Compound; Case; Functional; Remark; Result
AlCl2 adsorbed on Ru(0001); -; rev-vdW-DF2; some starts fell apart, so it may be short-lived; "closest Al(ads)–Ru(surf) contact 2.54 Å; closest Cl(ads)–Ru(surf) contact 2.49 Å; maximum Al-Cl bond length within the adsorbate 2.29 Å"
AlMeCl2 adsorbed on bare RuAl(110); coverage 1.00 per nm², intact; rev-vdW-DF2; at best metastable, as a reacted form is lower in r2SCAN+rVV10; shortest bond length between an Al atom of the adsorbate and an Ru atom of the surface 2.69 Å